First-principles data

1. Sc2Bi (P4/nmm): DFT (r2SCAN) optical absorption per unit volume of a small spherical particle in water between 400 and 700 nm 13 μm²/μm³, optical absorption per unit volume of a small spherical particle in water between 700 and 1350 nm 6.5 μm²/μm³